conversion of adsorbed (CH3)2NNH2 and adsorbed oxygen into adsorbed CH3N(CH2)NH2 and adsorbed OH on Mo(110); harmonic transition-state theory on optB88-vdW//rev-vdW-DF2 (remark: the same calculation in rev-vdW-DF2 missed its lab check on barriers); base-10 logarithm of the per-site forward rate constant in s⁻¹ at 200 °C and unit coverages -1.1; base-10 logarithm of the per-site forward rate constant in s⁻¹ at 300 °C and unit coverages 1.2; base-10 logarithm of the per-site forward rate constant in s⁻¹ at 400 °C and unit coverages 2.9; 300 °C reverse rate constant per site at unit coverages, log10(k/s⁻¹) 4.7
the reaction Ru(chd)* → Ru* + chd* on Ru(10-15), chd: 1,3-cyclohexadiene; harmonic transition-state theory on optB88-vdW//rev-vdW-DF2 (remark: the same calculation in rev-vdW-DF2 missed its lab check on barriers); 200 °C forward rate constant, log10(k/s⁻¹) 7.5; 300 °C forward rate constant, log10(k/s⁻¹) 8.5; 400 °C forward rate constant, log10(k/s⁻¹) 9.2; 300 °C reverse rate constant per site at unit coverages, log10(k/s⁻¹) 7.9